DFT results

r2SCAN meta-GGA gives a vacancy–H defect pair (V(Al)–H(i)) in rhombohedral perovskite LaAlO3 (remark: a level of v_Al–H_i may be missing) a metastable trap level E_t − E_v (-2/-1) of 0.25 eV.
r2SCAN meta-GGA predicts that a N–vacancy defect pair (N(O)–V(O)) in alpha-quartz SiO2 (remark: N_O–v_O(0) is lower with its parts further apart) has a metastable trap level E_t − E_v (-1/0) of 2.88 eV.